Computed values

When Sr2AlNbO6 in Fm-3m (+3.6% uniaxial strain along [111]) is calculated with HSE, the electron effective mass m* is 0.88 m_e.